{"formula": "Ba2LaPdO6", "sg": "Fm-3m", "xc": "r²SCAN", "electronic DOS in a window of about ±0.2 eV centered on the Fermi energy [states/eV per atom]": 0.873}
{"formula": "rock salt ScS", "case": "+3.6% uniaxial strain along [110]", "xc": "HSEsol", "electronic DOS in a window of about ±0.2 eV centered on the Fermi energy [states/eV per atom]": 0.393, "average vF [10⁵ m/s]": 9.283, "total energy per atom referenced to zero strain [meV per atom]": 8.254, "uniaxial stress (tension positive) [GPa]": 4.079}
{"formula": "MnFe", "sg": "P4/mmm", "xc": "TM", "mean atomic volume [Å^3/atom]": 10}
{"formula": "rhombohedral B2PSb", "sg": "R3m", "case": "at 4 GPa", "xc": "LDA", "computed band gap [eV]": 0.3}
{"formula": "cubic lithium scandium iridium arsenide (LiScIrAs)", "sg": "F-43m", "xc": "GGA-PBEsol", "electronic DOS in a window of about ±0.2 eV centered on the Fermi energy [states/eV per atom]": 0.076, "Voigt–Reuss–Hill shear modulus [GPa]": 56.04, "Young's modulus (Voigt–Reuss–Hill average) [GPa]": 147.3, "elastic constant C11 [GPa]": 173.2, "elastic constant C12 [GPa]": 111.9, "elastic constant C44 [GPa]": 83.89}
{"formula": "Ag3Cu", "sg": "Pmm2", "xc": "r²SCAN", "intrinsic resistivity at 300 K [micro-ohm cm]": 3}
{"formula": "monoclinic ordered Ga0.5Al0.5BN2", "sg": "Pm", "case": "+1.5% biaxial strain in the (010) plane", "xc": "r²SCAN-L", "total energy per atom referenced to zero strain [meV per atom]": 7.644, "mean in-plane stress σ∥ (positive = tensile) [GPa]": 9.624}
{"formula": "tetragonal HfTi2Au intermetallic", "sg": "P4/mmm", "case": "on the lattice of HfZr2Au", "xc": "MS-B86bl", "electronic DOS in a window of about ±0.2 eV centered on the Fermi energy [states/eV per atom]": 1.152, "average vF [10⁵ m/s]": 1.937}